Computed values

PBEsol run on Cu₅Co in P2/m finished: ΔEf = 0.08 eV atom⁻¹